Computed values

1. H2O* → OH* + H* on Mo(321) already carrying 10.8 × 10¹⁴ F adatoms/cm², lateral cell area: 1.11 nm²: rev-vdW-DF2 (remark: this method missed its lab check on clean surfaces' barriers; the barrier may be too high, as the path starts above the reactants' lowest state; the layer rearranges into a higher form than its reference, and a lower one may exist; it binds differently on the clean surface) difference in gas-referenced transition-state energy between the covered and clean surfaces (covered − clean) 0.80 eV
2. tetragonal perovskite PbTiO3, Ba_{Ti} center, using elemental reference phases for the atomic chemical potentials: HSE (remark: a hybrid suits this metal reservoir poorly; not checked against measurements) defect formation energy E^f for a mid-gap Fermi level 4.90 eV, thermodynamically stable charge state at E_F = E_VBM + E_g/2 -2 e, defect formation energy at the valence band maximum (q = 0) 6.81 eV, defect formation energy at the valence band maximum (q = -2) 8.01 eV
3. beta-Ga2O3, (S_{O} + v_{O}) complex, 3-fold Ga-coordinated O site (mean distance 1.91 Å) and 3-fold Ga-coordinated O site (mean distance 1.91 Å), total magnetic moment 0 μB for q = +2 and 1 μB for q = +1, metastable configuration for q = +2: HSE (remark: one charge is never the lowest (negative U); from an extrapolated curve; such values missed their lab check) E(q = +1, R_eq of q = +2) − E(q = +1, R_eq of q = +1) 1.84 eV
4. wurtzite GaN [P63mc], interstitial Pt, charge +3, spin 1/2, about C1 symmetry, nucleus: Pt with 6 N at 2.05 to 2.40 Å and 4 Ga at 2.40 to 2.71 Å, part of the defect and with the most spin: DD-PBE0 on HSE06 geometries (remark: transition-metal guests' couplings missed their lab check; this charge is never the stable one; much of the isotropic part may be the PAW potential's error; the orbital term is left out, and may be large) isotropic hfcc for ¹⁹⁵Pt 182 MHz
5. Pca2₁ Hf0.5Zr0.5O2 with 6.25% Er on cation sites, compensated by vacancies on 1.56% of O sites, ε_xx = ε_yy = +2% referred to the polar phase's (111) plane, this phase's own lowest-energy orientation, one SQS realization, Hf15Zr15Er2O63: GGA-PBEsol (remark: not checked against measurements) ΔE vs. polar Pca21 film 0.0 meV per formula unit
6. α-quartz SiO2(10-10) with 7.6 vicinal silanols per nm², etch step (*O)3SiF + HF(g) → (*O)2SiF2 + *OH (HF breaking the Si-O back bond), 1.31 nm² slab model: r²SCAN+rVV10 Si–F distance of the newly created bond at the product geometry 1.59 Å, O–H distance of the newly created bond at the product geometry 0.97 Å
7. m-ZrO2, (Ta_{Zr} + O_{i}) complex, charge -1, atom: Ta with 8 O at 1.97 to 2.44 Å, part of the defect: r²SCAN ΔSCF (remark: such values missed their lab check, which had only other elements; the frozen core may make Ta's shifts 10 to 20% too large) ΔE_B(Ta 4f) relative to Ta_Zr (q = +1) -0.64 eV, initial-state contribution to the Ta 4f core-level shift relative to substitutional Ta on the Zr site in charge state +1 -0.57 eV, final-state screening term in ΔE_B(Ta 4f) relative to Ta_Zr(q = +1) -0.07 eV
8. C-doped InAlP2 (P-4m2, 6.25% of In sites substituted, 6.8×10²⁰ cm⁻³), ordered alloy, periodic neutral dopants, undoped r2SCAN lattice, site symmetry m, no SOC: r²SCAN (remark: not checked against measurements; another form is close in energy, and other methods may prefer it) calculated band center of the lowest spin-majority impurity band in the band gap, measured from the valence band maximum 0.36 eV, calculated low-energy edge of the first majority-channel impurity band in the forbidden gap, referenced to the valence band edge 0.25 eV, calculated E_top − E_VBM of the lowest majority-spin in-gap impurity band 0.41 eV, filling fraction of the lowest in-gap impurity band in the majority spin channel 100 %, fraction on C of the lowest majority-spin impurity band in the gap 30 %, share of the lowest majority-spin impurity band in the gap residing on C's neighboring atoms 30 %
9. amorphous In-Zn-O with In:Zn = 1:5, Zn atom (bonded to 4 O; 3.50 Å from the defect) at an O vacancy (charge +2; the missing O was bonded to 2 In and 2 Zn; nearest metals In at 2.2 Å, Zn at 2.2 Å, In at 2.4 Å, Zn at 2.5 Å and Zn at 3.2 Å): r²SCAN (remark: not checked against measurements; a learned potential made the glass; the structure isn't a minimum in HSE06; without the cell's charged background, about 0.2 eV higher per unit of positive charge; with the core hole its sign may differ) Zn 1s XPS binding energy shift (initial-state approximation) referenced to the mean of all Zn sites in the defect-free film -0.02 eV, initial-state Zn 1s core-level binding energy shift relative to the same atom in the defect-free structure 0.23 eV
10. interstitial H in amorphous InGaZnO4, 168-atom sample no. 8, Fermi level at the conduction band minimum, against ½H2: DD-PBE0 (remark: a learned potential made the glass; not checked against measurements) lowest formation energy over sites at charge -1, considering only hydride configurations at -1 0.36 eV
11. gas-phase protolysis Cu(P(CH3)3)Cp + CH3OH → Cu(P(CH3)3)(CH3O) + CpH: r²SCAN-D4//ωB97X-D3(BJ) (remark: the same calculation in ωB97M-V missed its lab check on transition metals' reaction enthalpies) enthalpy change of the reaction at 298 K 79.3 kJ/mol
12. initially clean Si(100)-p(2×2) with buckled dimers after adsorption of 13.5 S atoms per nm², A = 1.18 nm² per surface cell: r²SCAN+rVV10 (remark: a rebuilt layer, which a real surface needn't reach) Q_Bader (mean) of added S bound to 2 Si -1.33 e, mean S-Si bond length for added S bonded to 2 Si 2.156 Å
13. W2C [No. 162], Cl_{i} center, most stable position, Cl coordination: 8 C + 6 W: r²SCAN shortest chlorine-carbon distance 2.49 Å, shortest chlorine-tungsten distance 2.51 Å, Cl offset from the nearest ideal W position 2.11 Å
14. polar orthorhombic (Pca21) HfO2 with La on 3.12% of the cation sites and H on 1.56% of the anion sites, fully relaxed Hf31LaO63H supercell, one special quasi-random structure: r²SCAN+rVV10 average low-frequency dielectric constant at constant strain 21.1, static dielectric tensor component ε_11 at fixed strain, with 1 along the long axis a 18.8, ε_22^S (static) 22.8, κ along the polar axis c (static, fixed strain) 21.8
15. Ti [No. 194], phosphorus diffusing interstitially: r²SCAN (remark: not checked against measurements; reaching this path from the most stable site may cost more) activation barrier for 3D migration neglecting zero-point vibrational energy 1.07 eV, E_m (3D diffusion, with ZPE) 1.05 eV
16. w-AlN, Fe_{Al} center, charge 0, spin 5/2, about C3v symmetry, nucleus: Al with 4 N at 1.89 to 1.90 Å, 4.97 Å from the atom with the most spin: PBEsol on HSE06 geometries (remark: the isotropic part lacks core polarization) a_iso(²⁷Al) 0.61 MHz, ²⁷Al dipolar hyperfine coupling b (A_∥ = a_iso + 2b) 0.22 MHz
17. InAlP2 (P-4m2) with 1.56% of the P sites occupied by S (3.4×10²⁰ cm⁻³), ordered alloy, neutral dopants in a periodic supercell, undoped r2SCAN lattice parameters, without SOC: LAK on r²SCAN geometries (remark: not checked against measurements) impurity scattering potential for electrons (rms matrix element times cell volume) at q = 1.11 Å⁻¹ and 0.14 eV from the conduction band edge 100 eV Å³
18. HfO2 [No. 29], Al_{Hf} center, spin-polarized, total moment 1 μB at charge state 0 and 0 μB at charge state -1: r²SCAN (remark: the same atoms are lower as another defect; such energies were too low in their lab check) classical (Franck-Condon) emission energy for radiative electron capture at charge 0 3.28 eV, vertical valence-band-to-defect transition energy, initial charge 0 1.66 eV
19. P transport along the coincidence interface of Ru(0001) with TiN(111), N-terminated, 16:13 heterointerface supercell, azimuthal angle 13.9°, misfit strain of 0.3% and 0.3% accommodated in TiN: r²SCAN (remark: this method missed its lab check; an idealized interface) energy of the segregated solute minus that at its most stable site in bulk Ru -0.78 eV
20. La/Mo co-doped tetragonal ZrO2 (P42/nmc) with 12.5% La and 6.25% Mo on the cation sites, fully relaxed Zr26La4Mo2O64 supercell, one special quasi-random structure: r²SCAN+rVV10 (remark: the tetragonal cell is distorted, and is tetragonal only on average) volume per cation 35.31 Å3
21. Sc substituting for one Zr atom at a depth of 4.3 Å in Si-terminated ZrSi2(021), cell axes ordered c < a < b: BEEF-vdW on rescaled rev-vdW-DF2 geometries (remark: the same calculation in rev-vdW-DF2 missed its lab check on pure metals) substitution energy E_sub (Sc on the Zr site, elemental solid reference states) 0.44 eV, segregation energy ΔE_seg referenced to a like site 4.6 Å beneath the surface (negative values favour this site) 0.05 eV
22. reaction AlH3(N(CH3)3)* → AlH3* + N(CH3)3* on Al-terminated RuAl(100) precovered with 5.6 Cl per nm², lateral cell area: 1.07 nm²: RPBE//rev-vdW-DF2 (remark: the search may have missed a lower arrangement of the layer; no saddle, and the path may rise further) proposed-path barrier height above the adsorbed initial state 0.87 eV, E_max(proposed path) − E(gas-phase reactant) -1.15 eV
23. Zr(N(CH3)2)2 adsorbed on Al-terminated D023-ZrAl3(110): rev-vdW-DF2 Bader net charge Q_ads -0.41 e, adsorption-induced work function shift Δφ for a surface area of 1.47 nm² per adsorbate -0.88 eV, highest-frequency harmonic mode of the adsorbate 2994 cm-1
24. Ru in fcc Rh (at the Σ7 (321)[-111] STGB), GB solute coverage = 1.23 atoms nm⁻²: r²SCAN (remark: this method missed its lab check) E_seg at the most stable site (reference: most stable site in bulk Rh, negative = bound) -0.05 eV
25. W [No. 223], boron diffusing interstitially, highest-energy TS for 3D migration, B neighbors: 5 W: r²SCAN (remark: rough, from a coarse k-mesh) relaxation volume ΔV_rel 9.1 Å3
26. rutile GeO2 [No. 136], C_{O} center, charge state -1, 1 unpaired electron, free-carrier scattering neglected, defect concentration 1 × 10²⁰ cm⁻³: r²SCAN + T-matrix and Boltzmann transport (remark: this method missed its lab check on dopants that give free carriers; the defect's scattering is probably a little low; leaves out scattering by the defect's spin or reorientation) phonon thermal conductivity normal to the c-axis at room temperature 41.0 W m-1 K-1, lattice thermal conductivity along the c axis at room temperature 64.8 W m-1 K-1
27. α-Ge, (S_{Ge} + F_{i}) complex, spin-polarized, total moment 1 μB at charge state 0 and 0 μB at charge state -1: HISS (remark: one charge is never the lowest (negative U); it has rearranged away from the named sites; one vibration describes it poorly; from an extrapolated curve; such values missed their lab check) Huang–Rhys S of the final charge state -1 after a vertical transition at the geometry of charge state 0 28
28. ScAl [No. 221], vacancy-assisted lithium migration, Al-substitutional, in a pair with V_Al, rich limits at Δμ_i = 0 or zero vacancy formation energy, whichever is reached first, without other compounds: r²SCAN (remark: this method missed its lab check; the whole cell distorts, so it may depend on the cell's size; an upper bound; diffusion in real samples may be far faster) activation energy for diffusion including vacancy formation in the scandium-rich limit 3.43 eV, activation energy for diffusion including vacancy formation in the aluminum-rich limit 4.42 eV
29. amorphous Ga-Zn oxide (Ga:Zn = 5:1), O atom (bonded to 3 Ga; 2.67 Å from the defect) (the lower in coupling of 2 such) at an O vacancy holding two H (charge +2; as one H on metal and a hydroxyl; the missing O was bonded to 3 Ga; nearest metals Ga at 1.8 Å, Ga at 1.8 Å, Ga at 2.5 Å, Ga at 3.3 Å and Ga at 3.4 Å): r²SCAN (remark: such values missed their lab check; a learned potential made the glass; the sign means little, as η is near 1) oxygen-17 quadrupolar coupling C_Q -3.49 MHz, asymmetry parameter of the nuclear quadrupole interaction 0.90
30. (10-14) surface of NiCl2, ligand transfer Cl* + BBr3 → Br* + BClBr2, which hands Br to a top Ni atom (originally bonded to 5 Cl), A = 1.44 nm² per surface cell: r²SCAN+rVV10 (remark: this method missed its lab check on barriers; a lower path may exist; the saddle may be that of another motion) activation energy E_a, referenced to the adsorbed state 1.56 eV, energy of the TS referenced to the separated reactants 0.66 eV, E_a,rev (from an intermediate) 1.47 eV, effective barrier including desorption, defined as the largest rise from any state to a later state 1.56 eV
31. Al2SbAs [P-4m2], Re on Al's site, an ordered alloy: r²SCAN+rVV10 with HSE06 band edges (remark: spin-orbit coupling matters here, and is left out; less sure for a partly filled d or f shell) (+/0) thermodynamic transition level above the valence band edge 0.55 eV, (+/0) thermodynamic transition level below the conduction band edge 0.79 eV
32. reaction intermediate for cleavage of the Sc–O bond in ScCl2(H2O)-OSc(OH)2(H2O) (Sc2O3 cluster model) by HF in aqueous solution, 3 further explicit waters, etchant at 1 mol/L, a path on which the metal first binds the new group; at this point: with the bond whole and a new group other than water on the metal: B3LYP-D4/C-PCM Sc(central)–O(leaving) bond length 2.109 Å, internuclear separation R(Sc–F) of the new bond 1.936 Å, angle subtended at the central atom by the added group and the leaving group 94 °